{"formula": "tetragonal SmPS4", "sg": "I4_1/acd, tetragonal", "xc": "r²SCAN", "zz component of the P electric-field-gradient tensor in its principal axis system [×10²¹ V/m²]": 0.35, "P quadrupolar asymmetry parameter ηQ": 0.96}
{"formula": "tetragonal FeAl2Se4", "sg": "I-4, tetragonal", "xc": "r²SCAN", "zz component of the Fe electric-field-gradient tensor in its principal axis system [×10²¹ V/m²]": -15.5, "Fe quadrupolar asymmetry parameter ηQ": 0.04, "zz component of the Se electric-field-gradient tensor in its principal axis system [×10²¹ V/m²]": -14.4, "Se quadrupolar asymmetry parameter ηQ": 0.56}
{"formula": "monoclinic Cu2NpI6", "sg": "C2/m, monoclinic", "xc": "r2SCAN+U+rVV10", "zz component of the Cu electric-field-gradient tensor in its principal axis system [×10²¹ V/m²]": 0.99, "Cu quadrupolar asymmetry parameter ηQ": 0.22, "magnitude of CQ(Cu) [MHz]": 5.26, "max. NQR freq. (Cu) [MHz]": 2.65}
{"formula": "orthorhombic BaAl2Si3O4N4", "sg": "Cmc2_1, orthorhombic", "xc": "r²SCAN", "zz component of the Ba electric-field-gradient tensor in its principal axis system [×10²¹ V/m²]": 15.3, "Ba quadrupolar asymmetry parameter ηQ": 0.74, "magnitude of CQ(Ba) [MHz]": 87.0, "max. NQR freq. (Ba) [MHz]": 47.3}